Calculated properties

In<sub>2</sub>Rh<sub>2</sub>Nb<sub>3</sub> (I4/mmm, no. 139), (001) facet by r2SCAN+rVV10 -> surface energy 0.69 J m-2
CuY<sub>2</sub>O<sub>2</sub>Cl<sub>3</sub> (P2<sub>1</sub>/m, no. 11), (001) facet, another termination by r2SCAN+rVV10 -> surface energy 0.40 J m-2
RhAcSi (P2<sub>1</sub>3, no. 198), (210) facet by r2SCAN meta-GGA -> surface energy 1.28 J m-2
Os<sub>3</sub>W<sub>2</sub>TiN<sub>2</sub> (P-3m1, no. 164), (10-11) facet by r2SCAN meta-GGA -> surface energy 3.10 J m-2
CrB-type YbSi, (111) facet by r2SCAN+rVV10 -> surface energy 1.15 J m-2
Au<sub>4</sub>ThCs (R3m, no. 160), (0001) facet, another termination by r2SCAN meta-GGA -> surface energy 0.36 J m-2
ZrGeSb (P4/nmm, no. 129), (001) facet by DFT (PBE) -> surface energy 0.79 J m-2
IrTh (Pm-3m, no. 221), (210) facet by DFT (PBE) (remark: perhaps lowered by a distortion) -> surface energy 0.96 J m-2
thorium tetraboride (P4/mbm, no. 127), (100) facet by DFT (PBE) -> surface energy 2.32 J m-2
BaK<sub>2</sub>O<sub>2</sub> (P-3m1, no. 164), (0001) facet by r2SCAN+rVV10 -> surface energy 0.20 J m-2
body-centered tetragonal protactinium metal, (310) facet by r2SCAN meta-GGA -> surface energy 1.75 J m-2
B2 IrY (Pm-3m, no. 221), (111) facet by DFT (PBE) -> surface energy 1.55 J m-2
Al<sub>4</sub>Co<sub>2</sub>Ca<sub>3</sub>Si<sub>7</sub> (P-3m1, no. 164), (01-12) facet, NM calculation by r2SCAN meta-GGA -> surface energy 1.08 J m-2
Ir<sub>2</sub>La (Fd-3m, no. 227), (111) facet by r2SCAN meta-GGA -> surface energy 1.75 J m-2
zinc blende indium monophosphide (F-43m, no. 216), (311) facet by r2SCAN+rVV10 (remark: may be polar) -> surface energy 1.03 J m-2 [experimental value: InP (F-43m): surface energy 0.86 J/m² (single crystal, (110) face, indentation bend fracture)]
ScHf10N12 (P-31m), (2-1-11) surface by r2SCAN meta-GGA -> surface energy 2.07 J m-2
TaReO6 (R-3), (01-12) surface by r2SCAN+rVV10 -> surface energy 0.90 J m-2
Rh<sub>3</sub>CoO<sub>6</sub> (P2<sub>1</sub>, no. 4), (11-2) facet, NM calculation by r2SCAN meta-GGA (remark: may be polar) -> surface energy 2.00 J m-2
LaB<sub>2</sub>N<sub>3</sub> (P6<sub>3</sub>/mcm, no. 193), (10-12) facet by r2SCAN+rVV10 -> surface energy 1.79 J m-2
NiTbSi<sub>2</sub> (Cmcm, no. 63), (001) facet, NM calculation by r2SCAN meta-GGA -> surface energy 1.50 J m-2
NiDyGe<sub>2</sub> (Cmcm, no. 63), (111) facet, NM calculation by r2SCAN meta-GGA -> surface energy 1.24 J m-2
Zr2Ir (I4/mcm), (110) surface by DFT (PBE) -> surface energy 1.80 J m-2
Pd<sub>3</sub>Te<sub>2</sub> (Cmcm, no. 63), (110) facet by r2SCAN meta-GGA -> surface energy 0.50 J m-2
defect chalcopyrite mercury gallium sulfide, (100) facet by r2SCAN+rVV10 -> surface energy 0.61 J m-2